DFT results

With r2SCAN with semicore states, we obtain for a Ga atom (bonded to 4 O at 1.80 to 1.92 Å) in a-InGaZnO₄ obtained at a quenching rate of 3 K ps⁻¹ (defect-free, quenched sample 1) (remark: such values missed their lab check; a learned potential made the glass) a ⁷¹Ga NMR quadrupolar coupling parameter C_Q of 21.3 MHz.